Simulation summary

Task: estimate the r2SCAN+D3(BJ) result for GeH$_3$BrClF in Pnma, orthorhombic (remark: doubtful: the result may have an error that comes from the set-up or the analysis).
Answer: effective mass of electrons 2.71 m₀

Q: What does LDA give for AgAuSnO2 in C2/c (remark: doubtful: it relaxed to a cell whose proportions differ from the given one's by over 8%)?
A: The volume is 15 Å3/atom.

Task: estimate the r2SCAN result for Cd$_3$S$_2$Te in Cm, monoclinic.
Answer: volume 28 Å3/atom

Q: What does WC give for AgNiCuAl in Pmmm?
A: The calculated band gap is 0.0 eV.

Task: estimate the BLYP result for ordered Hf$_{0.5}$Zr$_{0.5}$ZnGa$_2$ in I4/mmm, tetragonal (ε$_{biax}$ = +0.5% in the (110) plane).
Answer: DOS near E$_F$ (about ±0.2 eV) 0.281 states/eV per atom

Q: What does r2SCAN give for Hf$_2$ZrCo in Cmc2$_1$, orthorhombic (-2.4% strain along [100], no Poisson relaxation)?
A: The mean nearest-neighbour (NN) spacing is 2.553 Å, the d$_{min}$(Zr–first shell) is 2.548 Å and the maximum distance from Zr to its first-shell neighbors is 2.548 Å.

Q: What does HSE06 give for Fe$_2$Co$_5$ in Immm, orthorhombic?
A: The DOS near E$_F$ (about ±0.2 eV) is 0.295 states/eV per atom, the spin polarisation near the Fermi level is -36.28 % and the largest atomic spin magnetic moment is 3.135 μ_B.

Task: estimate the CHGNet 0.3.0 (machine-learned potential) result for neptunium (Np) in P4/nmm, tetragonal (remark: doubtful: it relaxed to a cell whose proportions differ from the given one's by over 8%).
Answer: lowest zone-center optical phonon frequency (negative if imaginary) 24.77 1/cm

Q: What does r2SCAN give for U2Ni2In in P4/mbm?
A: The calculated band gap is 0.0 eV.

Q: What does rVV10 give for Cr2Br7Cl in Cm (on the lattice of Mo2Br7Cl)?
A: The magnetic moment is 0.4 Bohr magnetons per atom.

Task: estimate the BEEF-vdW result for PbZrN$_2$ in R$\bar{3}$m, rhombohedral.
Answer: calculated minimum vertical band gap 1.120 eV

Task: estimate the EAM (force field) result for TaW$_2$Pt in Fm$\bar{3}$m, cubic (remark: without LO-TO splitting).
Answer: highest-frequency Γ mode without LO–TO splitting 177 1/cm

Task: estimate the OFR2 result for VTi$_2$Si$_3$C$_6$ in P3m1, trigonal.
Answer: volume 11 Å3/atom

Task: estimate the HSE06+D3 result for C6H10S2 in P21/c (+1.5% biaxial strain in the (001) plane).
Answer: volume 11 Å3/atom

Task: estimate the SevenNet-l3i5 (machine-learned potential) result for La4NiPt3Sn2 in Cm (+2% biaxial strain in the (010) plane) (remark: doubtful: it relaxed to a cell whose proportions differ from the given one's by over 8%).
Answer: volume 25 Å3/atom

Q: What does HSE12s give for Hf3Pd2Al3 in P-62m (-3% uniaxial strain along [1-100], other dimensions held)?
A: The DOS near E$_F$ (about ±0.2 eV) is 0.442 states/eV per atom, the strain energy is 10.53 meV/atom and the applied uniaxial stress (σ > 0 for tension) is -6.338 GPa.